| Formula | Space group | System | Method | Result |
|---|---|---|---|---|
| CoSnH6 | R-3 | - | r²SCAN | volume 8.2 Å³/atom |
| Sc3Ru2Ga | P4/mmm | - | GGA-PBEsol | lowest optical phonon at the zone centre (negative if imaginary) 99.83 cm⁻¹ |
| In4AlP2Sb3 | C2 | strained +5.4% in shear between [001] and [010] | B3LYP | calculated smallest direct gap 1.082 eV |
| Al3N2As | I-4m2 | biaxially strained by +0.75% in the (001) plane | r²SCAN | energy relative to the unstrained cell 0.729 meV/atom; mean in-plane stress, positive in tension 1.237 GPa |